Q: What does r²SCAN give for molybdenum cobalt boride (Mo3CoB3) in Cmcm, #63?
A: The formation energy is -0.49 eV atom⁻¹.

Task: estimate the r²SCAN result for half-Heusler HoAuPb.
Answer: formation energy -0.82 eV atom⁻¹